According to GGA-PBE, Ba2TiTaO6 [P4/mmm, tetragonal] (+1% biaxial strain in the (001) plane) has a density of states within about 0.2 eV of the Fermi level of 0.226 states/eV per atom.
At the SCAN level, Sr3Zr2SnO9 [P4/mmm] (at 3 GPa) shows a computed smallest direct gap of 4.189 eV.